{"formula": "NaCu2(SeO4)2(OH)2", "sg": "No. 12", "xc": "r2SCAN meta-GGA", "vibrational free energy (50 K) [meV/atom]": 99, "vibrational free energy (100 K) [meV/atom]": 97, "vibrational free energy (200 K) [meV/atom]": 87, "vibrational free energy (298 K) [meV/atom]": 70, "vibrational free energy (600 K) [meV/atom]": -13, "vibrational free energy (1000 K) [meV/atom]": -175}
{"formula": "BiSbTe3", "sg": "P2/m", "xc": "r²SCAN+rVV10", "vibrational free energy (50 K) [meV/atom]": 14, "vibrational free energy (100 K) [meV/atom]": 4, "vibrational free energy (200 K) [meV/atom]": -30, "vibrational free energy (298 K) [meV/atom]": -76, "vibrational free energy (600 K) [meV/atom]": -263, "vibrational free energy (1000 K) [meV/atom]": -570}